Calculated properties

crystal, symmetry, system, theory, electron effective mass [m_e]
Al2GaYN4, #6, in the unit cell of InGaAl2N4, PBEsol, 0.28
CaGeMoO6, #149, -, PBE, 0.79